Within r²SCAN, the (11-20) surface of BaNi3 (space group R-3m) (12.2 Å film) is found to have a theoretical band gap of 0.0 eV. The (11-20) surface of BaPtTe (space group P63/mmc) (4.6 Å film) was studied in r²SCAN, where its ionization potential equals 2.9 eV.